Calculated properties

- hydroxylated (101) face of α-cristobalite SiO2 with 4.9 OH nm⁻² present as single silanols, band of the symmetric Hf-O stretch of O bonded to C and Hf (mixed with the O-C stretch of CH3 bonded to O; one mode per cell) at the reacting site after the step O-Hf(OMe)3* + H2S → O-Hf(OMe)2(SH)* + MeOH (earlier: Hf(OMe)4 monomer binds at O-H and loses OMe as MeOH), 1.6 nm² cell: PBEsol (remark: such values missed their lab check in r2SCAN+rVV10; the product may have lower forms; less sure, as it couples to atoms that were held) harmonic wavenumber 493 cm⁻¹
- InGaZnO4 (amorphous, surface OH: 6.9 nm⁻²), band of the symmetric C-H stretch of CH3 bonded to C (3 modes per cell) at the reacting site before the step O-H* + O-SiH2(NHtBu)* → (O)2SiH2* + tBuNH2 (earlier: SiH2(NHtBu)2 binds at O-H and loses NHtBu as tBuNH2), 1.2 nm² cell: rev-vdW-DF2 (remark: such values missed their lab check in r2SCAN+rVV10; one small patch, and a learned potential made the glass) intensity-weighted band centre (harmonic) 2917 cm⁻¹
- p(2×2) asymmetric-dimer phase of bare Si(100), band of the antisymmetric N-C stretch of CH3 bonded to N (one mode per cell) at the reacting site after the step SiMe3(NMe2) → SiMe3* + NMe2*, 1.2 nm² cell: r2SCAN+rVV10 (remark: the product may have lower forms) harmonic wavenumber 1186 cm⁻¹, harmonic frequency with H replaced by D 1177 cm⁻¹
- BN [F-43m], C on N's site next to interstitial H, charge 0, Cs symmetry, local vibrational mode: the highest of 2, mainly a stretch of C-H: PBEsol at r2SCAN's lattice harmonic wavenumber 3010 cm⁻¹
- 4H-SiC [P63mc], Ti on Si's site next to interstitial O, 4H polytype, charge +1, Cs symmetry, local vibrational mode: the 2nd highest of 2, mostly of atoms other than the defect's O: PBEsol at r2SCAN's lattice (remark: may lie within the host's longitudinal optical band) harmonic wavenumber 943 cm⁻¹
- hydroxyl-covered (0001) face of alpha-Al2O3 with 15.3 bridged OH groups/nm², band of the wag of CH2 bonded to two C (one mode per cell) at the reacting site after the step Ru(chd)(CO)3 → Ru(chd)(CO)2* + CO (chd = 1,3-cyclohexadiene), 1.4 nm² cell: r2SCAN+rVV10 (remark: such values missed their lab check in r2SCAN+rVV10; the product may have lower forms) harmonic wavenumber 1335 cm⁻¹
- wurtzite gallium(III) nitride [#186], vacancy-Al pair (VGa–AlGa), charge -1, C1 symmetry, local vibrational mode: the 5th highest of 5, in a phonon gap: r2SCAN (remark: its lab check passed, but had no case like this) harmonic wavenumber 389 cm⁻¹
- β-Si3N4(0001) with 6.0 NH2 and 6.0 NH per nm², band of the scissor of NH2 bonded to Si (5 modes per cell) at the reacting site before the step Ru(dmbd)(CO)3 → Ru(dmbd)(CO)2* + CO (dmbd = 2,3-dimethylbutadiene), 1.5 nm² cell: PBEsol (remark: such values missed their lab check in r2SCAN+rVV10) intensity-weighted band centre (harmonic) 1445 cm⁻¹
- uncovered (0001) face of cobalt, band of the antisymmetric Mo-Cl stretch of Cl bonded to Co and Mo (one mode per cell) at the reacting site after the step MoOCl4 → MoOCl3* + Cl*, 0.8 nm² cell: rev-vdW-DF2 (remark: such values missed their lab check in r2SCAN+rVV10; the product may have lower forms) harmonic wavenumber 332 cm⁻¹
- cubic yttria, H-Hf pair (H_i–Hf_Y), charge 0, C1 symmetry, local vibrational mode: the highest of 3: HSE06 at r2SCAN's lattice harmonic wavenumber 1167 cm⁻¹
- ZB gallium(III) arsenide, O-B pair (OAs–BGa), charge -1, Cs symmetry, local vibrational mode: the 2nd highest of 4: HSE06 at r2SCAN's lattice harmonic frequency calculated in the 64-atom host supercell with one k-point 574 cm⁻¹
- cubic BAs [F-43m], vacancy of B next to interstitial H, charge 0, C3v symmetry, local vibrational mode: the 2nd highest of 2, a bend or wag of H across its bond to As, 2-fold degenerate, in a phonon gap: r2SCAN (remark: its lab check passed, but had no case like this) harmonic wavenumber 517 cm⁻¹, harmonic frequency calculated in the 64-atom host supercell with one k-point 498 cm⁻¹, ω_harm (defect H → D) 390 cm⁻¹
- Ru(0001) surface with a (2×2) overlayer of O in hcp hollows at 0.25 ML coverage, band of the in-plane vibration of H bonded to three Ru (the lower in wavenumber of 2 such; one mode per cell) at the reacting site after the step RuCp2 → C10H9Ru* + H* (RuCp2 dissociates at a C-H bond of a ring), 1.0 nm² cell: r2SCAN+rVV10 (remark: such values missed their lab check in r2SCAN+rVV10; the product may have lower forms) harmonic wavenumber 698 cm⁻¹, harmonic frequency with H replaced by D 493 cm⁻¹
- hydroxylated m-HfO2(-111) surface (OH coverage: 2.3 nm⁻² terminal, 2.3 nm⁻² bridging), band of the Mo-O stretch of O bonded to Mo (one mode per cell) at the reacting site after the step O-H* + O-MoO2Cl* → (O)2MoO2* + HCl (earlier: MoO2Cl2 binds at O-H and loses Cl as HCl), 1.3 nm² cell: PBEsol (remark: such values missed their lab check in r2SCAN+rVV10; other bonds also changed, which the equation doesn't show; the product may have lower forms) harmonic wavenumber 997 cm⁻¹
- uncovered (111) face of iridium, band of the scissor of CH2 bonded to C and Zn (one mode per cell) at the reacting site before the step ZnEt* → Zn* + Et* (earlier: ZnEt2 dissociates at its bond to Et), 1.0 nm² cell: PBEsol (remark: such values missed their lab check in r2SCAN+rVV10) harmonic wavenumber 1377 cm⁻¹
- zinc-blende InP [F-43m], O on P's site next to interstitial H, charge +2, Cs symmetry, local vibrational mode: the 3rd highest of 5, a bend or wag of H across its bond to O: r2SCAN (remark: the structure may be metastable in r2SCAN) harmonic wavenumber 617 cm⁻¹, harmonic frequency calculated in the 64-atom host supercell with one k-point 619 cm⁻¹, ω_harm (defect H → D) 450 cm⁻¹, harmonic LVM frequency with the defect's ¹⁶O replaced by ¹⁸O 615 cm⁻¹
- p(2×2) asymmetric-dimer phase of bare Ge(100), band of the antisymmetric C-H stretch of CH2 bonded to C and N (the higher in wavenumber of 2 such; 2 modes per cell) at the reacting site after the step Hf(NEtMe)4 → Hf(NEtMe)3* + NEtMe*, 1.3 nm² cell: r2SCAN+rVV10 (remark: the product may have lower forms) intensity-weighted band centre (harmonic) 3011 cm⁻¹, anharmonic wavenumber ν̃_anh (Morse approximation) 2876 cm⁻¹, harmonic frequency with H replaced by D 2233 cm⁻¹
- uncovered (110) face of molybdenum, gain peak (mostly the antisymmetric deformation of CH3 bonded to N) in the infrared difference spectrum (after less before, reacting groups only, field normal to the surface, 20 cm-1 line width) of the step SiMe3(NMe2) → SiMe3* + NMe2*, 1.1 nm² cell: r2SCAN+rVV10 (remark: such values missed their lab check in r2SCAN+rVV10; the product may have lower forms) harmonic wavenumber 1479 cm⁻¹
- W(110)-(2×1)-O with O in threefold hollows at half-monolayer coverage, band of the C-H stretch of CH3 bonded to N (mixed with the symmetric C-H stretch of CH3 bonded to Si; the higher in wavenumber of 2 such; one mode per cell) at the reacting site after the step SiMe3(NMe2) → SiMe3* + NMe2*, 1.1 nm² cell: rev-vdW-DF2 (remark: such values missed their lab check in r2SCAN+rVV10; the product may have lower forms) harmonic wavenumber 2914 cm⁻¹
- bare (110) surface of InAs, band of the symmetric C-H stretch of CH3 bonded to N (one mode per cell) at the reacting site after the step SiMe3(NMe2) → SiMe3* + NMe2*, 1.6 nm² cell: PBEsol (remark: the product may have lower forms) harmonic wavenumber 2799 cm⁻¹
- otherwise clean Si0.25Ge0.75(001)-2×1, band of the bend of SiH bonded to three Ge (2 modes per cell) at the reacting site before the step H* + H* → H2(g) (at neighbouring atoms of two dimers in one row (Si-H and Si-H)), 2.5 nm² cell: PBEsol intensity-weighted band centre (harmonic) 573 cm⁻¹
- 2H-tungsten diselenide [#194], N at the Se position (NSe), 2H polytype, at the measured lattice, charge -1, C3v symmetry, local vibrational mode: the 3rd highest of 3, mostly of atoms other than the defect's N, in a phonon gap: HSE06 (remark: its lab check passed, but had no case like this) harmonic wavenumber 172 cm⁻¹
- bare (100) surface of TiN, band of the Ti-O stretch of O bonded to Mo and Ti (mixed with the Mo-O stretch of O bonded to Mo and Ti; the higher in wavenumber of 2 such; one mode per cell) at the reacting site after the step MoO2Cl2 → MoO2Cl* + Cl*, 1.2 nm² cell: r2SCAN+rVV10 (remark: such values missed their lab check in r2SCAN+rVV10; the product may have lower forms) harmonic wavenumber 455 cm⁻¹
- anatase (titania), H-Y pair (H_i–Y_Ti), charge 0, C1 but nearly Cs symmetry, local vibrational mode: the 2nd highest of 2, a bend or wag of H across its bond to O: r2SCAN harmonic wavenumber 944 cm⁻¹, harmonic vibrational frequency with ¹⁸O substituted for ¹⁶O at an O site 0.97 Å from the defect H atom 942 cm⁻¹
- Si0.5Ge0.5(100), with OH on each dimer's Si and H on its Ge, on alternate sides of the row, band of the bend of GeH bonded to Ge and two Si (2 modes per cell) at the reacting site before the step O-H* + MoO2Cl2 → O-MoO2Cl* + HCl, 1.2 nm² cell: rev-vdW-DF2 (remark: one random arrangement of the alloy) intensity-weighted band centre (harmonic) 531 cm⁻¹
- hexagonal lanthana [#164], N at the O position (NO), charge +4, at a 4-fold site of O, C1 but nearly Cs symmetry, local vibrational mode: the 3rd highest of 3, mostly of atoms other than the defect's N: PBEsol at r2SCAN's lattice (remark: its lab check passed, but had no case like this) harmonic wavenumber 638 cm⁻¹
- 2H-tungsten disulphide, vacancy-N pair (VS–NS), 2H polytype, at the measured lattice, charge +1, C3v symmetry, local vibrational mode: the highest of 2, 2-fold degenerate: PBEsol harmonic wavenumber 730 cm⁻¹
- hydroxylated (001) surface of monoclinic ZrO2 with 7.5 bridging OH groups per nm², band of the bend of OH bonded to two Zr (mixed with the symmetric Zr-O stretch of OH bonded to two Zr; antisymmetric Zr-O stretch of OH bonded to two Zr; the 4th highest in wavenumber of 4 such; one mode per cell) at the reacting site before the step O-H* + SiMe3(NMe2) → O-SiMe3* + HNMe2, 1.1 nm² cell: r2SCAN+rVV10 (remark: such values missed their lab check in r2SCAN+rVV10; less sure, as it couples to atoms that were held) harmonic wavenumber 501 cm⁻¹
- beta-gallium(III) oxide, Ge-C pair (GeGa–CO), charge 0, at a 3-fold site of O and a 4-fold site of Ga, C1 symmetry, local vibrational mode: the 2nd highest of 2: HSE06 at r2SCAN's lattice (remark: its lab check passed, but had no case like this; may lie within the host's longitudinal optical band) harmonic wavenumber 855 cm⁻¹